1. non-crystalline InGaZnO4 formed by cooling at 3 kelvin per picosecond, Zn atom (bonded to 4 O and 1 H; to 4 O without the defect; 2.12 Å from the defect) at interstitial H (charge -1; as H on metal; nearest metals Zn at 1.8 Å, In at 2.0 Å, Zn at 2.1 Å, Ga at 3.1 Å and Ga at 3.4 Å): r2SCAN (remark: such values missed their lab check; a learned potential made the glass; usually not the lowest form at this charge; includes a lasting rearrangement of the glass) C_Q (e²qQ/h) of ⁶⁷Zn 31.8 MHz, η_Q 0.27
2. amorphous In-Zn oxide (In:Zn = 1:3), Zn atom (bonded to 4 O at 1.95 to 2.05 Å) (the lower in coupling of 2 such), defect-free, quenched sample 4: LAK on r²SCAN geometries (remark: such values missed their lab check; a learned potential made the glass) C_Q (e²qQ/h) of ⁶⁷Zn 12.3 MHz
3. amorphous InGaZnO_x (In/Ga/Zn molar ratio 5/1/6), Zn atom (bonded to 5 O; to 4 O without the defect; 2.28 Å from the defect) at interstitial H (charge +1; as a hydroxyl; nearest metals Zn at 2.3 Å, In at 2.4 Å, In at 2.5 Å, Zn at 2.6 Å and In at 3.0 Å): r2SCAN (remark: such values missed their lab check; a learned potential made the glass) C_Q (e²qQ/h) of ⁶⁷Zn 21.4 MHz, η_Q 0.23
4. amorphous InGaZnO_x (In/Ga/Zn molar ratio 4/2/3), Zn atom (bonded to 4 O; to 5 O without the defect; 2.34 Å from the defect) at an O vacancy (charge +2; the missing O was bonded to 1 In, 1 Ga and 2 Zn; nearest metals Zn at 2.3 Å, Zn at 2.3 Å, Ga at 2.9 Å, Ga at 3.2 Å and In at 3.7 Å): LAK on r²SCAN geometries (remark: such values missed their lab check; a learned potential made the glass; includes a lasting rearrangement of the glass) C_Q (e²qQ/h) of ⁶⁷Zn 34.1 MHz